First-principles data

* low-density a-InGaZnO<sub>4</sub> (ρ = 4.75 g/cm³), 24 In atoms, sample 1, generated by quenching, no defect introduced: r2SCAN with semicore states (remark: such values missed their lab check, which had only other elements; a learned potential made the glass) site-averaged absolute value of C_Q for ¹¹⁵In (all In sites) 293 MHz, site-averaged magnitude of the ¹¹⁵In NMR quadrupolar coupling C_Q (18 sites with 5 O in the first coordination shell) 294 MHz, site-averaged magnitude of the ¹¹⁵In NMR quadrupolar coupling C_Q (4 sites with 6 O in the first coordination shell) 260 MHz
* amorphous mixed oxide of indium, gallium and zinc in the atomic proportions 3:1:1, 42 In atoms, sample 2, generated by quenching, no defect introduced: r2SCAN meta-GGA (remark: such values missed their lab check, which had only other elements; a learned potential made the glass) site-averaged absolute value of C_Q for ¹¹⁵In (all In sites) 206 MHz, site-averaged magnitude of the ¹¹⁵In NMR quadrupolar coupling C_Q (15 sites with 5 O in the first coordination shell) 221 MHz, site-averaged magnitude of the ¹¹⁵In NMR quadrupolar coupling C_Q (25 sites with 6 O in the first coordination shell) 198 MHz
* amorphous In-Ga-Zn oxide (In:Ga:Zn = 5:1:3), 40 In atoms, defect-free, quenched sample 3: r2SCAN meta-GGA (remark: such values missed their lab check, which had only other elements; a learned potential made the glass) site-averaged absolute value of C_Q for ¹¹⁵In (all In sites) 199 MHz, site-averaged magnitude of the ¹¹⁵In NMR quadrupolar coupling C_Q (21 sites with 5 O in the first coordination shell) 201 MHz, site-averaged magnitude of the ¹¹⁵In NMR quadrupolar coupling C_Q (18 sites with 6 O in the first coordination shell) 192 MHz
* amorphous In-Ga-Zn oxide (In:Ga:Zn = 4:1:1), 48 In atoms, defect-free, quenched sample 1: HSE06 on r2SCAN geometries (remark: such values missed their lab check, which had only other elements; a learned potential made the glass) site-averaged absolute value of C_Q for ¹¹⁵In (all In sites) 205 MHz, site-averaged magnitude of the ¹¹⁵In NMR quadrupolar coupling C_Q (3 sites with 4 O in the first coordination shell) 209 MHz, site-averaged magnitude of the ¹¹⁵In NMR quadrupolar coupling C_Q (24 sites with 5 O in the first coordination shell) 210 MHz, site-averaged magnitude of the ¹¹⁵In NMR quadrupolar coupling C_Q (21 sites with 6 O in the first coordination shell) 200 MHz
* amorphous mixed oxide of indium, gallium and zinc in the atomic proportions 10:1:1, 60 In atoms, sample 2, generated by quenching, no defect introduced: r2SCAN meta-GGA (remark: such values missed their lab check, which had only other elements; a learned potential made the glass) site-averaged absolute value of C_Q for ¹¹⁵In (all In sites) 197 MHz, site-averaged magnitude of the ¹¹⁵In NMR quadrupolar coupling C_Q (29 sites with 5 O in the first coordination shell) 211 MHz, site-averaged magnitude of the ¹¹⁵In NMR quadrupolar coupling C_Q (28 sites with 6 O in the first coordination shell) 183 MHz
* amorphous mixed oxide of indium, gallium and zinc in the atomic proportions 1:4:1, 12 In atoms, sample 2, generated by quenching, no defect introduced: LAK on r2SCAN geometries (remark: such values missed their lab check, which had only other elements; a learned potential made the glass) site-averaged absolute value of C_Q for ¹¹⁵In (all In sites) 207 MHz, site-averaged magnitude of the ¹¹⁵In NMR quadrupolar coupling C_Q (7 sites with 5 O in the first coordination shell) 232 MHz, site-averaged magnitude of the ¹¹⁵In NMR quadrupolar coupling C_Q (4 sites with 6 O in the first coordination shell) 166 MHz
* amorphous mixed oxide of indium, gallium and zinc in the atomic proportions 5:1:6, 30 In atoms, sample 2, generated by quenching, no defect introduced: r2SCAN meta-GGA (remark: such values missed their lab check, which had only other elements; a learned potential made the glass) site-averaged absolute value of C_Q for ¹¹⁵In (all In sites) 186 MHz, site-averaged magnitude of the ¹¹⁵In NMR quadrupolar coupling C_Q (14 sites with 5 O in the first coordination shell) 214 MHz, site-averaged magnitude of the ¹¹⁵In NMR quadrupolar coupling C_Q (13 sites with 6 O in the first coordination shell) 158 MHz
* a-InGaO (In:Ga = 3:1), 54 In atoms, sample 3, generated by quenching, no defect introduced: HSE06 on r2SCAN geometries (remark: such values missed their lab check, which had only other elements; a learned potential made the glass) site-averaged absolute value of C_Q for ¹¹⁵In (all In sites) 226 MHz, site-averaged magnitude of the ¹¹⁵In NMR quadrupolar coupling C_Q (20 sites with 5 O in the first coordination shell) 235 MHz, site-averaged magnitude of the ¹¹⁵In NMR quadrupolar coupling C_Q (33 sites with 6 O in the first coordination shell) 223 MHz
* amorphous mixed oxide of indium, gallium and zinc in the atomic proportions 1:3:6, 7 In atoms, sample 3, generated by quenching, no defect introduced: r2SCAN with semicore states (remark: such values missed their lab check, which had only other elements; a learned potential made the glass) site-averaged absolute value of C_Q for ¹¹⁵In (all In sites) 262 MHz, site-averaged magnitude of the ¹¹⁵In NMR quadrupolar coupling C_Q (5 sites with 5 O in the first coordination shell) 266 MHz
* a-InZnO (In:Zn = 1:1), 36 In atoms, sample 1, generated by quenching, no defect introduced: r2SCAN with semicore states (remark: such values missed their lab check, which had only other elements; a learned potential made the glass) site-averaged absolute value of C_Q for ¹¹⁵In (all In sites) 223 MHz, site-averaged magnitude of the ¹¹⁵In NMR quadrupolar coupling C_Q (16 sites with 5 O in the first coordination shell) 253 MHz, site-averaged magnitude of the ¹¹⁵In NMR quadrupolar coupling C_Q (18 sites with 6 O in the first coordination shell) 176 MHz
* amorphous mixed oxide of indium, gallium and zinc in the atomic proportions 1:2:1, 18 In atoms, sample 1, generated by quenching, no defect introduced: r2SCAN meta-GGA (remark: such values missed their lab check, which had only other elements; a learned potential made the glass) site-averaged absolute value of C_Q for ¹¹⁵In (all In sites) 195 MHz, site-averaged magnitude of the ¹¹⁵In NMR quadrupolar coupling C_Q (10 sites with 5 O in the first coordination shell) 216 MHz, site-averaged magnitude of the ¹¹⁵In NMR quadrupolar coupling C_Q (8 sites with 6 O in the first coordination shell) 168 MHz
* a-InZnO (In:Zn = 1:3), 18 In atoms, sample 1, generated by quenching, no defect introduced: r2SCAN with semicore states (remark: such values missed their lab check, which had only other elements; a learned potential made the glass) site-averaged absolute value of C_Q for ¹¹⁵In (all In sites) 220 MHz, site-averaged magnitude of the ¹¹⁵In NMR quadrupolar coupling C_Q (8 sites with 5 O in the first coordination shell) 240 MHz, site-averaged magnitude of the ¹¹⁵In NMR quadrupolar coupling C_Q (9 sites with 6 O in the first coordination shell) 210 MHz